Calculated properties

compound  system  method  distance from Ni to its nearest bonded Al neighbour [Å]  length of the longest nickel–aluminum bond [Å]  min. Ni-Ni bond distance [Å]  maximum bond distance r_max(Ni–Ni) [Å]  distance from surface Ni to the bonded B atom of the adsorbate [Å]
pristine NiAl(110)  surface Ni atom (bonded to 6 Al and 4 Ni, and to B of the adsorbate; 0.1 Å below the adsorbate-free surface's top heavy atom) beside intact adsorbed BCl3, surface coverage 1.08 nm⁻²  r2SCAN+rVV10  2.42  2.49  2.79  2.95  2.02